HISS+SOC predicts that the (101) face of ThCl4 (thorium tetrachloride) (space group I4_1/a, No. 88) (thickness t = 11.5 Å) has a computed Eg (direct) of 6.233 eV.

r2SCAN meta-GGA predicts that a substitutional Nb impurity at the Ba site in perovskite barium stannate (1 of 8 replaced) has an energy of substitution of 5.29 eV.

rev-vdW-DF2 predicts that a freestanding sheet of CoCl3 (cobalt(III) chloride) (space group R-3, No. 148) (1 ML) has a heat of formation of -0.76 eV atom⁻¹.

r2SCAN meta-GGA predicts that neutral interstitial P in ordered AlP0.75As0.25 (space group Amm2, No. 38) (calculated in a cell of 32 atoms) has a maximum change in position of a host atom of 1.628 angstrom.

r2SCAN meta-GGA gives the (100) surface of BaMg2AgSi (space group I4mm) (9.1 Å film) a work function Φ of 3.04 eV.

DFT (PBEsol) predicts that intermetallic EuAg5 (space group P6/mmm, No. 191) has a density of states within about 0.4 eV of the Fermi energy of 1.471 states/eV per atom, an electron spin polarization in an energy window around EF of 74.55 % and a largest on-site spin moment of 6.865 μ_B.

TASK gives a (11-20)-oriented slab of ZnAlPS (~13 Å thick, indexed on the ordered crystal's axes, outermost P replaced by As) an ionization potential of 6.14 eV.

rev-vdW-DF2 predicts that a substitutional Ba impurity at the Ca site in intermetallic Ca2Rh3Pt (space group R-3m, No. 166) (1 of 8 replaced) has a density of states within about 0.4 eV of the Fermi energy of 0.880 states/eV per atom.

PET-OMat-S (machine-learned potential) gives a neutral vacant Ge site (site 5 of 5) in ordered Si0.5Ge0.3125Sn0.1875 (space group P3m1, No. 156) (supercell size: 64 atoms, reference: pure elements) an E_f of 2.44 eV.

vdW-DF2 gives GeSb3Se6 (space group P1) a density of states within about 0.4 eV of the Fermi energy of 0.479 states/eV per atom.

SevenNet-l3i5 (machine-learned potential) predicts that intermetallic Ca3Mg4(101) surface (space group I4/mmm, No. 139) (thickness t = 3.7 Å) has a specific surface energy of 0.46 J m-2.

r2SCAN meta-GGA gives Pd9AgZn2 (space group P4/mmm) a density of states within about 0.4 eV of the Fermi energy of 0.820 states/eV per atom.

r2SCAN meta-GGA gives a (110)-oriented slab of intermetallic W2PtPd3 (~9 Å thick, indexed on the ordered crystal's axes, outermost Pd replaced by Ni) a work function Φ of 5.10 eV.

HSE06 hybrid DFT predicts that a substitutional Cd impurity at the Zn site (site 1 of 4) in ordered Mg0.125Zn0.875O (space group C2/m, No. 12) (1 of 21 replaced) has a computed largest spacing between adjacent energy levels near the Fermi level of 2.830 eV and a computed E_LUMO − E_HOMO of 2.830 eV.

DFT (PBEsol) predicts that the calcium tin sulfide CaSnS2 (space group P4/mmm, No. 123) has a Voigt–Reuss–Hill shear modulus of 33.05 GPa, an E_VRH of 84.13 GPa, an elastic modulus C11 of 108.9 GPa, an elastic modulus C12 of 56.54 GPa, an elastic modulus C13 of 19.94 GPa and an elastic modulus C33 of 144.5 GPa.

HSE06 hybrid DFT gives Cu2CdSnTe4 (space group I-42m) (remark: doubtful) a computed largest spacing between adjacent energy levels near the Fermi level of 0.685 eV.